First-principles data

r2SCAN+rVV10 predicts that H₂S on clean ZrN(100) (molecular adsorbate, areal density 0.73 nm⁻²) (remark: the program warned about an electronic state; at best metastable, as a reacted form is lower in r2SCAN+rVV10) has a minimum S-Zr distance between adsorbate S and surface Zr of 2.84 Å and a largest S-H bond length change upon adsorption of 0.011 Å.